Simulation summary

Q: What does HISS give for the H$_{\mathrm{i}}$-O$_{\mathrm{i}}$ complex in bixbyite indium(III) oxide (overall spin moment 0 μB when the defect charge is +1, 1 μB when it is 0, metastable arrangement when it is +1) (remark: a lower electronic state was found; one charge is never the lowest (negative U); one vibration describes it poorly; such barriers missed their lab check, and real ones can be far lower)?
A: The E$_{b}$,n (classical, CC diagram, q = +1 before capture) is 0.82 eV.

Q: What does DFT (r2SCAN) give for Cu$_{\mathrm{Y}}$ in cubic yttria (6-fold O-coordinated Y site, mean distance 2.28 Å, total magnetic moment 1 μB for q = -1 and 0 μB for q = -2) (remark: it has rearranged away from the named sites; such barriers missed their lab check, and real ones can be far lower)?
A: The E$_{b}$,n (classical, CC diagram, q = -1 before capture) is 0.08 eV and the Marcus barrier for conduction-band electron capture by the -1 charge state is 0.05 eV.

Q: What does HISS give for the Ca$_{\mathrm{Ga}}$-Cd$_{\mathrm{Ga}}$ complex in wurtzite gallium(III) nitride (μ$_{tot}$(q = 0) = 0 μB, μ$_{tot}$(q = -1) = 1 μB) (remark: the spin is unsure; may be a broken-symmetry spin state; the carrier's state changes on the way, so the curve is extrapolated; from an extrapolated curve; such barriers missed their lab check, and real ones can be far lower)?
A: The E$_{b}$,n (classical, CC diagram, q = 0 before capture) is 2.06 eV.

Q: What does HISS give for interstitial O in HfZrO4 [Pc] (net spin 1 μB at charge +1 and 0 μB at charge 0) (remark: one charge is never the lowest (negative U); the host also self-traps holes; such barriers missed their lab check, and real ones can be far lower)?
A: The hole capture barrier E$_{b}$ (classical, CCD, initial charge state q = 0) is 0.00 eV and the ΔE$_{b}$ for h⁺ capture (Marcus), initial charge state 0 is 0.00 eV.

Task: estimate the hybrid DFT (HSE06) result for C on O's site next to interstitial H in α-Al2O3 [R-3c] (net spin 0 μB at charge +1 and 1 μB at charge 0) (remark: a lower electronic state was found; one vibration describes it poorly; from an extrapolated curve; such barriers missed their lab check, and real ones can be far lower).
Answer: E$_{b}$,n (classical, CC diagram, q = +1 before capture) 0.06 eV

Task: estimate the DD-r2SCAN result for the C$_{\mathrm{Ge}}$-N$_{\mathrm{Ge}}$ complex in germanium-I (overall spin moment 0 μB when the defect charge is -1, 1 μB when it is -2, metastable arrangement when it is -1) (remark: it has rearranged away from the named sites; one charge is never the lowest (negative U); depends on the cell's size; from an extrapolated curve; such barriers missed their lab check, and real ones can be far lower).
Answer: E$_{b}$,n (classical, CC diagram, q = -1 before capture) 0.20 eV

Task: estimate the hybrid DFT (HSE06) result for Ge on Si's site next to interstitial H in 4H-SiC [P63mc] (on the quasi-cubic site of Si, net spin 1 μB at charge 0 and 0 μB at charge -1) (remark: one charge is never the lowest (negative U); the pair isn't bound at some charges; such barriers missed their lab check, and real ones can be far lower).
Answer: E$_{b}$,n (classical, CC diagram, q = 0 before capture) 0.65 eV, Marcus barrier for conduction-band electron capture by the 0 charge state 0.58 eV, hole capture barrier E$_{b}$ (classical, CCD, initial charge state q = -1) 0.19 eV and ΔE$_{b}$ for h⁺ capture (Marcus), initial charge state -1 0.11 eV

Q: What does hybrid DFT (HSE06) give for the Sn$_{\mathrm{Hf}}$-H$_{\mathrm{i}}$ complex in monoclinic hafnia (overall spin moment 1 μB when the defect charge is 0, 0 μB when it is -1, metastable arrangement when it is -1) (remark: one charge is never the lowest (negative U); such barriers missed their lab check, and real ones can be far lower)?
A: The E$_{b}$,n (classical, CC diagram, q = 0 before capture) is 0.08 eV and the Marcus barrier for conduction-band electron capture by the 0 charge state is 0.06 eV.

Task: estimate the DFT (r2SCAN) result for W$_{\mathrm{C}}$ in carbon [Fd-3m] (μ$_{tot}$(q = +2) = 0 μB, μ$_{tot}$(q = +1) = 1 μB) (remark: one charge would lose its carrier to a band; such barriers missed their lab check, and real ones can be far lower).
Answer: hole capture barrier E$_{b}$ (classical, CCD, initial charge state q = +1) 0.47 eV and ΔE$_{b}$ for h⁺ capture (Marcus), initial charge state +1 0.22 eV

Task: estimate the HISS result for V$_{\mathrm{Zr}}$ in zircon (ZrSiO$_{4}$) (μ$_{tot}$(q = +2) = 2 μB, μ$_{tot}$(q = +1) = 1 μB) (remark: a real capture probably passes through an excited state; such barriers missed their lab check, and real ones can be far lower).
Answer: hole capture barrier E$_{b}$ (classical, CCD, initial charge state q = +1) 0.00 eV and ΔE$_{b}$ for h⁺ capture (Marcus), initial charge state +1 0.00 eV

Task: estimate the HISS result for N$_{\mathrm{O}}$ in anatase titania [I4$_{1}$/amd] (overall spin moment 1 μB when the defect charge is +2, 0 μB when it is +1, metastable arrangement when it is +2) (remark: one charge is never the lowest (negative U); the host also self-traps holes; such barriers missed their lab check, and real ones can be far lower).
Answer: hole capture barrier E$_{b}$ (classical, CCD, initial charge state q = +1) 0.48 eV and ΔE$_{b}$ for h⁺ capture (Marcus), initial charge state +1 0.46 eV

Task: estimate the HISS result for C on O's site in monoclinic ZrO2 [P21/c] (on the O site with 3 Zr neighbours at a mean 2.09 Å, net spin 1 μB at charge +1 and 0 μB at charge 0, in a metastable form at charge 0) (remark: one charge is never the lowest (negative U); such barriers missed their lab check, and real ones can be far lower).
Answer: E$_{b}$,n (classical, CC diagram, q = +1 before capture) 0.20 eV and Marcus barrier for conduction-band electron capture by the +1 charge state 0.16 eV

Task: estimate the hybrid DFT (HSE06) result for the S$_{\mathrm{O}}$-Zr$_{\mathrm{Si}}$ complex in low quartz (silicon dioxide) (μ$_{tot}$(q = -1) = 1 μB, μ$_{tot}$(q = -2) = 0 μB) (remark: it has rearranged away from the named sites; a lower electronic state was found; one vibration describes it poorly; such barriers missed their lab check, and real ones can be far lower).
Answer: E$_{b}$,n (classical, CC diagram, q = -1 before capture) 0.52 eV and Marcus barrier for conduction-band electron capture by the -1 charge state 0.25 eV

Q: What does DD-r2SCAN give for Pd$_{\mathrm{Al}}$ in wurtzite aluminum nitride (μ$_{tot}$(q = -2) = 1 μB, μ$_{tot}$(q = -3) = 0 μB) (remark: the carrier changes its orbital on the way; such barriers missed their lab check, and real ones can be far lower)?
A: The E$_{b}$,n (classical, CC diagram, q = -2 before capture) is 0.25 eV and the Marcus barrier for conduction-band electron capture by the -2 charge state is 0.13 eV.

Task: estimate the HISS result for Pd$_{\mathrm{Ga}}$ in zinc-blende gallium(III) phosphide (μ$_{tot}$(q = -2) = 1 μB, μ$_{tot}$(q = -3) = 0 μB) (remark: such barriers missed their lab check, and real ones can be far lower).
Answer: E$_{b}$,n (classical, CC diagram, q = -2 before capture) 0.00 eV and Marcus barrier for conduction-band electron capture by the -2 charge state 0.00 eV

Task: estimate the hybrid DFT (HSE06) result for Ta$_{\mathrm{i}}$ in β-silicon nitride (overall spin moment 0 μB when the defect charge is -1, 1 μB when it is -2, metastable arrangement when it is -1) (remark: one charge is never the lowest (negative U); a lower electronic state was found; the same atoms are lower as another defect; such barriers missed their lab check, and real ones can be far lower).
Answer: E$_{b}$,n (classical, CC diagram, q = -1 before capture) 0.76 eV and Marcus barrier for conduction-band electron capture by the -1 charge state 0.69 eV

Q: What does DFT (r2SCAN) give for Pt$_{\mathrm{Mg}}$ in rock-salt magnesia (μ$_{tot}$(q = -1) = 1 μB, μ$_{tot}$(q = -2) = 0 μB) (remark: one vibration describes it poorly; from an extrapolated curve; such barriers missed their lab check, and real ones can be far lower)?
A: The hole capture barrier E$_{b}$ (classical, CCD, initial charge state q = -2) is 1.79 eV.

Q: What does hybrid DFT (HSE06) give for Te on Si's site next to interstitial O in diamond cubic Si [Fd-3m] (net spin 0 μB at charge +2 and 1 μB at charge +1) (remark: from an extrapolated curve; such barriers missed their lab check, and real ones can be far lower)?
A: The E$_{b}$,n (classical, CC diagram, q = +2 before capture) is 1.19 eV.

Task: estimate the DFT (r2SCAN) result for Re on Ga's site in β-Ga2O3 [C2/m] (on the Ga site with 6 O neighbours at a mean 2.00 Å, net spin 0 μB at charge +4 and 1 μB at charge +3, in a metastable form at charge +4) (remark: one charge would lose its carrier to a band; the host also self-traps holes; such barriers missed their lab check, and real ones can be far lower).
Answer: hole capture barrier E$_{b}$ (classical, CCD, initial charge state q = +3) 0.34 eV and ΔE$_{b}$ for h⁺ capture (Marcus), initial charge state +3 0.33 eV

Q: What does DD-r2SCAN give for the V$_{\mathrm{In}}$-H$_{\mathrm{i}}$ complex in IGZO [P2/m] (cations ordered, In site, first shell of 6 O with mean distance 2.19 Å, m$_{tot}$ = 1 μB at q = -1 and 0 μB at q = -2) (remark: such barriers missed their lab check, and real ones can be far lower)?
A: The E$_{b}$,n (classical, CC diagram, q = -1 before capture) is 0.13 eV, the Marcus barrier for conduction-band electron capture by the -1 charge state is 0.17 eV and the ΔE$_{b}$ for h⁺ capture (Marcus), initial charge state -2 is 0.10 eV.

Q: What does DFT (r2SCAN) give for a vacancy of Zn in ZnTe [F-43m] (net spin 1 μB at charge -1 and 0 μB at charge -2) (remark: depends on the cell's size; from an extrapolated curve; such barriers missed their lab check, and real ones can be far lower)?
A: The hole capture barrier E$_{b}$ (classical, CCD, initial charge state q = -2) is 0.43 eV.

Task: estimate the DD-r2SCAN result for Y$_{\mathrm{Ge}}$ in hexagonal germania (μ$_{tot}$(q = 0) = 1 μB, μ$_{tot}$(q = -1) = 0 μB) (remark: the same atoms are lower as another defect; one vibration describes it poorly; from an extrapolated curve; such barriers missed their lab check, and real ones can be far lower).
Answer: hole capture barrier E$_{b}$ (classical, CCD, initial charge state q = -1) 0.87 eV